Calculated properties

Calculations on the (110) surface of HfPd4Zn5 intermetallic in P4/mmm (film thickness 4.4 Å) with PBEsol yield a density of states within about 0.2 eV of the Fermi energy of 0.584 states/eV per atom. With PBEsol, we obtain for Ti4IrAu intermetallic in P4/mmm a density of states within about 0.2 eV of the Fermi energy of 0.499 states/eV per atom, a GH of 73.21 GPa, a VRH Young's modulus of 191.8 GPa, an elastic tensor component C11 of 276.3 GPa, an elastic tensor component C12 of 106.1 GPa and an elastic tensor component C13 of 143.6 GPa.